HSE06 gives InGa$_5$P$_4$As$_2$ (C222) a computed largest E$_g$ near the Fermi energy of 1.881 eV and a computed gap between the highest occupied and lowest unoccupied levels of 1.881 eV.

r2SCAN gives vanadium substituting for zirconium in scheelite-type ZrGeO$_4$ (1 in 8) a computed largest E$_g$ near the Fermi energy of 1.179 eV and a computed gap between the highest occupied and lowest unoccupied levels of 1.179 eV.

r2SCANh gives a neutral Cr vacancy in SrAgCrSe3 (P21/m) (24-atom cell) (remark: doubtful: the moment doesn't fit the electron count, so bands are partly filled on this k-mesh) a computed largest E$_g$ near the Fermi energy of 0.778 eV, a computed gap between the highest occupied and lowest unoccupied levels of 0.000 eV, a cell spin magnetic moment of 7.499 μB and a largest local spin magnetic moment μ$_{spin}$ of 3.240 μB.

PBE0@PBE predicts that selenium substituting for sulfur (Se$_{\mathrm{S}}$) in a sheet of hafnium sulfide HfS$_2$ (1 in 24) has a computed largest E$_g$ near the Fermi energy of 2.869 eV and a computed gap between the highest occupied and lowest unoccupied levels of 2.869 eV.

HSE03 gives silicon substituting for phosphorus (Si$_{\mathrm{P}}$) in a sheet of RhPCl$_2$ (1 in 9) (remark: doubtful: the cell's symmetry or starting geometry may have kept it from a lower structure) a computed largest E$_g$ near the Fermi energy of 1.852 eV, a computed gap between the highest occupied and lowest unoccupied levels of 0.453 eV and a largest local spin magnetic moment μ$_{spin}$ of 0.294 μB.

HSE06 predicts that Rb3KZn2Ge2 (Pm) has a computed largest E$_g$ near the Fermi energy of 0.785 eV and a computed gap between the highest occupied and lowest unoccupied levels of 0.785 eV.

r2SCAN-L gives a neutral sulfur interstitial (S$_{\mathrm{i}}$) in La$_2$GeS$_5$ (Pbam) (32-atom cell) a computed largest E$_g$ near the Fermi energy of 0.251 eV and a computed gap between the highest occupied and lowest unoccupied levels of 0.251 eV.

HSE06 predicts that magnesium substituting for copper (Mg$_{\mathrm{Cu}}$) in stannite Cu$_2$ZnSnSe$_4$ (1 in 8) (remark: doubtful) has a computed largest E$_g$ near the Fermi energy of 0.479 eV. In experiments on undoped Cu2ZnSnSe4 (I-4), the band gap is 1.0 eV (direct).

AM05 gives a neutral vacant sulfur site (Vac$_{\mathrm{S}}$) (next to 2 Sr and 3 Y) in strontium yttrium copper sulfide SrYCuS$_3$ (P2$_1$/m) (36-atom cell) a computed largest E$_g$ near the Fermi energy of 0.465 eV and a computed gap between the highest occupied and lowest unoccupied levels of 0.000 eV.

HSE06 gives chromium substituting for tin (Cr$_{\mathrm{Sn}}$) (site 1 of 2) in titanium tin sulfide TiSn$_3$S$_8$ (C2/m) (1 in 6) (remark: doubtful: the moment doesn't fit the electron count, so bands are partly filled on this k-mesh) a computed largest E$_g$ near the Fermi energy of 0.580 eV, a computed gap between the highest occupied and lowest unoccupied levels of 0.000 eV, a cell spin magnetic moment of 2.5 μB and a largest local spin magnetic moment μ$_{spin}$ of 3.025 μB.

MS-B86bl predicts that aluminum substituting for zinc (Al$_{\mathrm{Zn}}$) (site 2 of 3) in magnesium cadmium zinc oxide Mg$_4$CdZn$_3$O$_8$ (P3m1) (1 in 12) has a computed largest E$_g$ near the Fermi energy of 0.733 eV and a computed gap between the highest occupied and lowest unoccupied levels of 0.000 eV.

mTASK predicts that neutral indium on the scandium site (In$_{\mathrm{Sc}}$) (site 2 of 4) in scandium indium nitride Sc$_5$In$_3$N$_8$ (Fmm2) (48-atom cell) has a computed largest E$_g$ near the Fermi energy of 2.474 eV and a computed gap between the highest occupied and lowest unoccupied levels of 2.474 eV.